First-principles data

- HfNbO₃N in P2₁: G0W0 from r2SCAN computed Eg^QP (G₀W₀) 3.73 eV